crystal, space group, method, result, experiment
Mg2NiO3, Immm, r²SCAN+U, density 4.65 g/cm³; energy above competing phases 2 meV/atom, -
Na2CuBe3P3, "Imm2, orthorhombic", r²SCAN+rVV10, density 2.90 g/cm³; energy above competing phases 66 meV/atom; cohesive energy 3.60 eV/atom, -
N2S3O5, Cm, r²SCAN+D4, density 2.04 g/cm³; energy above competing phases 230 meV/atom, -
NiZrTa2O8, "P2, monoclinic", PBE, density 7.49 g/cm³; energy above competing phases 42 meV/atom; cohesive energy 6.96 eV/atom, -
KTlU2O6, "Fm-3m, cubic", r2SCAN, density 8.42 g/cm³; energy above competing phases 0 meV/atom; cohesive energy 6.08 eV/atom, -
UMn4Al8, "I4/mmm, tetragonal", r2SCAN, density 5.52 g/cm³; energy above competing phases -7 meV/atom; cohesive energy 3.93 eV/atom; states at Fermi level 0.44 per eV per atom, "density 5.6 g/cm³ (ThMn12 type, X-ray density)"
BaAuBO3, "C2/m, monoclinic", r2SCAN, density 6.00 g/cm³; cohesive energy 5.53 eV/atom, -
EuTi2As2, "I4/mmm, tetragonal", PBE, density 6.40 g/cm³; energy above competing phases 102 meV/atom; cohesive energy 4.62 eV/atom; states at Fermi level 0.99 per eV per atom, -